First-principles data

Si(110), with one H on each top Si atom, after replacing 7.2 H per nm² by Br, 1.25 nm² cell
functional: RPBE//r2SCAN+rVV10
remark: a rebuilt layer, which a real surface needn't reach; r2SCAN+rVV10 missed its lab check on level shifts
vacuum level offset between the modified and unmodified surfaces (modified minus unmodified), referenced to the bulk-like region of the slab: 0.74 eV

F-bearing a-HfO2 + 1.7 HF(ads)/nm² in a rearranged geometry, 1.20 nm² supercell
functional: HSE06//r2SCAN+rVV10
remark: a rebuilt layer, which a real surface needn't reach; one patch of a glass that a learned potential made
vacuum level offset between the modified and unmodified surfaces (modified minus unmodified), referenced to the bulk-like region of the slab: -0.77 eV